Relaxed structures from a DFT study of Zn at the Σ13 (431)[-111] symmetric tilt grain boundary in fcc Cu

They can include metastable forms and reference structures, such as a clean host or a free molecule. Learned potentials proposed many of the starting structures, and made any amorphous part.

A slab (Cu203Zn), relaxed in r2SCAN with the first 30 atoms held:
204
Lattice="8.2576 5.2632 0 -2.0644 10.5264 0 0 0 36.46" pbc="T T F"
Cu -0.029 3.389 15.951
Cu 2.035 8.652 15.951
Cu 4.101 13.914 15.951
Cu 2.105 2.071 16.213
Cu 4.17 7.334 16.213
Cu 6.234 12.597 16.213
Cu 0.033 5.803 16.358
Cu 6.226 5.803 16.358
Cu 2.098 11.066 16.358
Cu -0.005 1.479 17.526
Cu 4.051 5.285 17.508
Cu 2.059 6.742 17.526
Cu -0.078 10.548 17.508
Cu 6.115 10.548 17.508
Cu 4.125 12.004 17.526
Cu 4.105 2.859 17.551
Cu 1.799 4.215 17.596
Cu -0.025 8.122 17.551
Cu 6.169 8.122 17.551
Cu 3.864 9.479 17.596
Cu 5.928 14.742 17.596
Cu 0.005 5.762 18.693
Cu 6.199 5.762 18.693
Cu 2.071 11.025 18.693
Cu 2.086 2.026 18.859
Cu 4.151 7.29 18.859
Cu 6.215 12.553 18.859
Cu -0.052 3.346 19.14
Cu 2.012 8.609 19.14
Cu 4.077 13.871 19.14
Cu 4.169 4.812 6.499
Cu 0.04 10.076 6.499
Cu 6.233 10.075 6.499
Cu 0.014 3.402 6.796
Cu 2.078 8.665 6.796
Cu 4.142 13.929 6.797
Cu 2.068 1.976 7.095
Cu 4.133 7.239 7.096
Cu 6.197 12.502 7.096
Cu 0.014 5.822 7.393
Cu 6.208 5.822 7.393
Cu 2.079 11.085 7.393
Cu 2.069 4.394 7.724
Cu 4.134 9.657 7.724
Cu 6.198 14.921 7.723
Cu 4.125 2.949 8.06
Cu -0.004 8.213 8.06
Cu 6.189 8.213 8.06
Cu -0.002 1.539 8.404
Cu 2.063 6.802 8.404
Cu 4.127 12.065 8.404
Cu 4.124 5.417 8.816
Cu -0.005 10.68 8.816
Cu 6.189 10.68 8.816
Cu 0.012 3.989 9.158
Cu 6.205 3.989 9.158
Cu 2.076 9.252 9.158
Cu 2.072 2.584 9.514
Cu 4.136 7.847 9.514
Cu 6.201 13.11 9.514
Cu 0.023 6.427 9.843
Cu 6.216 6.427 9.843
Cu 2.087 11.69 9.843
Cu 2.08 5.01 10.208
Cu 4.145 10.273 10.207
Cu 6.209 15.537 10.207
Cu 4.139 3.583 10.53
Cu 0.01 8.846 10.53
Cu 6.204 8.847 10.53
Cu 0.018 2.171 10.908
Cu 2.083 7.434 10.908
Cu 4.147 12.697 10.908
Cu 4.154 6.025 11.251
Cu 0.025 11.288 11.251
Cu 6.218 11.288 11.251
Cu 0.021 4.595 11.588
Cu 6.214 4.595 11.589
Cu 2.086 9.858 11.588
Cu 2.073 3.185 11.972
Cu 4.138 8.449 11.972
Cu 6.202 13.712 11.972
Cu 0.03 7.029 12.297
Cu 6.224 7.029 12.297
Cu 2.095 12.292 12.297
Cu 0.039 0.354 12.669
Cu 2.103 5.617 12.669
Cu 4.168 10.88 12.669
Cu 4.14 4.179 12.953
Cu 0.011 9.442 12.952
Cu 6.205 9.442 12.953
Cu 0.018 2.779 13.397
Cu 2.082 8.042 13.398
Cu 4.147 13.305 13.397
Cu 2.107 1.384 13.715
Cu 4.171 6.647 13.716
Cu 6.236 11.91 13.716
Cu 0.046 5.196 14.009
Cu 6.239 5.196 14.009
Cu 2.11 10.459 14.009
Cu 2.051 3.8 14.467
Cu 4.116 9.063 14.466
Cu 6.181 14.327 14.467
Cu 0.03 7.641 14.772
Cu 6.223 7.641 14.772
Cu 2.094 12.904 14.771
Cu 0.074 0.947 15.132
Cu 2.139 6.21 15.132
Cu 4.203 11.473 15.132
Cu 4.161 4.747 15.293
Cu 0.032 10.011 15.293
Cu 6.226 10.011 15.293
Cu 4.114 4.696 19.724
Cu -0.015 9.959 19.724
Cu 6.179 9.959 19.724
Cu 0.039 0.894 19.914
Cu 2.104 6.157 19.914
Cu 4.168 11.42 19.914
Cu 0.001 7.593 20.291
Cu 6.194 7.592 20.291
Cu 2.065 12.855 20.291
Cu 2.02 3.754 20.601
Cu 4.085 9.017 20.601
Cu 6.149 14.28 20.602
Cu 0.002 5.146 21.046
Cu 6.195 5.146 21.046
Cu 2.066 10.41 21.046
Cu 2.07 1.327 21.339
Cu 4.134 6.591 21.338
Cu 6.199 11.854 21.34
Cu -0.013 2.724 21.668
Cu 2.052 7.988 21.667
Cu 4.117 13.251 21.668
Cu 4.107 4.13 22.088
Cu -0.021 9.394 22.089
Cu 6.172 9.394 22.088
Cu 0.001 0.302 22.385
Cu 2.065 5.565 22.386
Cu 4.129 10.829 22.385
Cu -0.006 6.978 22.758
Cu 6.187 6.977 22.758
Cu 2.059 12.241 22.758
Cu 2.043 3.133 23.089
Cu 4.108 8.397 23.089
Cu 6.173 13.658 23.091
Cu -0.013 4.544 23.465
Cu 6.179 4.542 23.467
Cu 2.051 9.808 23.467
Cu 4.117 5.969 23.8
Cu -0.01 11.234 23.802
Cu 6.182 11.233 23.802
Cu -0.014 2.122 24.142
Cu 2.051 7.387 24.142
Cu 4.116 12.649 24.144
Cu 4.109 3.536 24.515
Cu -0.02 8.799 24.515
Cu 6.174 8.798 24.514
Cu 2.048 4.956 24.848
Cu 4.114 10.222 24.848
Cu 6.175 15.482 24.846
Cu -0.015 6.372 25.207
Cu 6.178 6.371 25.208
Cu 2.051 11.637 25.209
Cu 2.042 2.524 25.556
Cu 4.108 7.785 25.553
Cu 6.169 13.049 25.558
Cu -0.023 3.939 25.914
Cu 6.17 3.937 25.918
Cu 2.043 9.205 25.916
Cu 4.106 5.364 26.256
Cu -0.028 10.627 26.254
Cu 6.17 10.626 26.258
Cu -0.018 1.519 26.604
Cu 2.049 6.783 26.602
Cu 4.111 12.043 26.616
Cu -0.028 8.199 26.95
Cu 4.098 2.935 26.952
Cu 6.165 8.198 26.951
Cu 2.039 4.346 27.29
Cu 4.103 9.609 27.287
Cu 6.167 14.872 27.288
Cu -0.038 5.769 27.639
Cu 6.15 5.769 27.641
Cu 2.017 11.032 27.638
Cu 2.022 1.893 28.057
Cu 4.089 7.159 28.052
Cu 6.163 12.421 28.056
Cu -0.04 3.304 28.391
Cu 2.023 8.569 28.387
Cu 4.083 13.839 28.397
Cu 4.093 4.753 28.736
Cu -0.034 10.013 28.733
Cu 6.167 10.005 28.738
Cu -0.027 0.912 29.056
Cu 2.042 6.182 29.057
Zn 4.165 11.49 29.227
Cu -0.027 7.596 29.364
Cu 6.161 7.588 29.362
Cu 2.02 12.859 29.369
Cu 2.035 3.764 29.655
Cu 4.102 9.016 29.66
Cu 6.165 14.285 29.655
Cu 0.005 5.168 29.957
Cu 6.194 5.168 29.962
Cu 2.064 10.426 29.959
